Ge₂Ni₂Sr (I4/mmm), (1 0 1)-oriented surface, slab thickness = 15.3 Å / HSE06 (remark: doubtful: it includes the strain energy of another functional's geometry) / surface energy 1.0 J m⁻²
Al₄Fe₅W (P4/mmm), (1 0 1)-oriented surface, slab thickness = 8.5 Å / PET-OMat-S (machine-learned potential) / surface energy 2.4 J m⁻²
CoPtCu (I4mm), (110) surface, 11.3 Å film / PET-OMat-S (machine-learned potential) / surface energy 2.0 J m⁻²
CaY2Au3 (P4/mmm), (101) surface, 10.1 Å film / PET-OMat-S (machine-learned potential) / surface energy 1.0 J m⁻²
MgO (P63mc), (10-10) surface, 11.3 Å film / HSE06 / surface energy 1.6 J m⁻² [experimental value: MgO (Fm-3m): mean surface energy = 1.2 J/m² (approximate)]
Ga₂PoSe₄ (I4/m), (1 0 0)-oriented surface, slab thickness = 3.8 Å / PET-MAD-S 1.6 (machine-learned potential) / surface energy 0.4 J m⁻²
BaCl₄Pb (P4/mmm), (1 0 1)-oriented surface, slab thickness = 16.3 Å / HSE06 / surface energy 0.2 J m⁻²
Cu₂I₃Rb (Pnma), (1 0 0)-oriented surface, slab thickness = 13.9 Å / SevenNet-l3i5 (machine-learned potential) / surface energy 0.0 J m⁻²